Simulation summary

According to MS-B86bl, orthorhombic Hf₂V₂FeRuNi₂ [Pmm2, orthorhombic] (periodic 1/1 multilayer) has a near-Fermi-level density of states (DOS, window half-width ≈ 0.4 eV) of 0.960 states/eV per atom.

At the optPBE-vdW level, ZrTaNbMoS8 [Pm] (2 + 2 superlattice) shows a near-Fermi-level density of states (DOS, window half-width ≈ 0.4 eV) of 0.516 states/eV per atom, a spin polarization near EF of 8.00 % and a largest single-site spin moment (m_max) of 0.385 Bohr magnetons.

At the DFT (r2SCAN) level, orthorhombic ScCu₂Ag₃ intermetallic [Imm2, orthorhombic] shows a near-Fermi-level density of states (DOS, window half-width ≈ 0.4 eV) of 0.519 states/eV per atom.

According to DFT (r2SCAN), monoclinic In₂AlGaN₂As₂ [Pm, monoclinic] (periodic 1/1 multilayer) has a near-Fermi-level density of states (DOS, window half-width ≈ 0.4 eV) of 0.083 states/eV per atom.

At the DFT (PBEsol) level, tetragonal Mn₂CoRhZn₄ intermetallic [P4/mmm, tetragonal] (periodic 1/1 multilayer) shows a near-Fermi-level density of states (DOS, window half-width ≈ 0.4 eV) of 0.652 states/eV per atom, a spin polarization near EF of -47.44 %, a largest single-site spin moment (m_max) of 3.441 Bohr magnetons, a magnetocrystalline anisotropy energy (MAE, easy axis positive) of 0.018 meV atom⁻¹, a MAE per unit volume (positive for easy-axis anisotropy) of 0.221 MJ/m³ and an orbital part of the moment on the most strongly magnetic element of 0.017 Bohr magnetons.

At the PBEsol+D3(BJ) level, tetragonal MgPbBi₂ intermetallic [P4/mmm, tetragonal] shows a near-Fermi-level density of states (DOS, window half-width ≈ 0.4 eV) of 0.522 states/eV per atom.

At the DFT (r2SCAN) level, tetragonal PdNiGe (palladium nickel germanide) [P4/nmm, tetragonal] shows a near-Fermi-level density of states (DOS, window half-width ≈ 0.4 eV) of 0.208 states/eV per atom.

At the r2SCAN+rVV10 level, D023 ZrAl3 [I4/mmm] shows a near-Fermi-level density of states (DOS, window half-width ≈ 0.4 eV) of 0.251 states/eV per atom.